DFT results

1. O6 Sn1 Ta2 (No. 60): DFT-HSE06 calculated least direct gap 3.81 eV, density 7.97 g/cm³, energy above competing phases 75 meV/atom
2. Cs3 Ge3 Hf3 O16 Ta1 (No. 160): r2SCANh net moment 0.0 μB per atom
3. O8 Ti1 Zr3 (No. 1): DFT-r2SCAN volume 11 Å³ per atom
4. S5 Sc7 Si1 (No. 63): DFT-r2SCAN density 3.48 g/cm³, energy above competing phases 15 meV/atom, cohesive energy 5.45 eV/atom, states at Fermi level 0.63 per eV per atom